Simulation summary

Within HSE06 at r2SCAN's lattice, the F_O-H_i associate in cubic Sc2O3 [Ia-3, #206] (q = 0, point group C1) is found to have a smallest bond length r(H–Sc) at the defect centre (80-site cell, one-point Brillouin-zone sampling) of 1.953 Å and a ⟨d(F–Sc)⟩ (defect F, 2 neighbors, 80-site cell, 1 k-point) of 2.183 Å.